Calculated properties

gaseous SbH2(OEt), name: ethoxodihydridoantimony
functional: ωB97M-V without VV10//ωB97X-D3(BJ)
remark: not checked against measurements
orientationally averaged static electronic polarizability: 10.9 Å3

Cr monomer on monolayer MoS₂
functional: HSE06+D3(BJ)//r2SCAN+rVV10
remark: the same calculation in r2SCAN+rVV10 missed its lab check on metal adatoms
adatom binding energy relative to the free atom (negative = bound): -1.368 eV

gas-phase reaction V(NH2)4 → V(NH2)3 + NH2
functional: PBE0-D3(BJ)
remark: not checked against measurements
reaction enthalpy for bond cleavage at 298 K: 312.8 kJ mol⁻¹
reaction entropy ΔS_r (298 K, 1 bar): 186 J/(mol K)

bare CoSi2(111), ending in a Si-Co-Si trilayer, In atom (in Cl2In; bonded to 2 Cl, and to Co and 2 Si of the surface) of reacted InCl3 (split into Cl2In (on Co and Si) and Cl (on Co and Si)), coverage 0.91 per nm²
functional: r2SCAN on r2SCAN+rVV10 geometries
remark: other products may be lower
atoms-in-molecules (AIM) charge on In in the ground state: 1.02 e
net Bader charge of the core-ionized indium atom, core-hole charge included: 1.08 e
number of electrons gained by the adsorbate on core-hole formation from Bader analysis, which overestimates the charge transfer: 0.91